amorphous SiO2 surface with 4.1 OH groups per nm², band of the bend of OH bonded to Hf and Si (the higher in wavenumber of 2 such; one mode per cell) at the reacting site before the step (O)2HfCl2* + H2O → (O)2HfCl(OH)* + HCl (earlier: HfCl4 binds at O-H and loses Cl as HCl, then the grafted group loses Cl as HCl to another O-H), 1.5 nm² per periodic cell by PBEsol (remark: not checked against measurements; one small patch, and a learned potential made the glass; rough, from few k-points) -> total in-plane IR intensity per cell (both components added) 710 km/mol